## MnBrCl in #25, bands: r2scan
r²SCAN results
frontier d-band width W: 2.10 eV
dominant hopping parameter t for the frontier d bands: 0.330 eV
energy spread of the frontier d-orbital levels: 1.17 eV